Calculated properties

Task: estimate the DFT (r2SCAN) result for a vacancy of O next to a vacancy of O in HfZrO4 in Pc (on the O site with 2 Hf + 1 Zr neighbours at a mean 2.11 Å and the O site with 2 Hf + 2 Zr neighbours at a mean 2.19 Å, net spin 0 μB at charge +2 and 1 μB at charge +1) (remark: a lower electronic state was found; other motions may carry the capture; the host also self-traps holes; such barriers missed their lab check, and real ones can be far lower).
Answer: Marcus barrier for hole capture in charge state +1 0.83 eV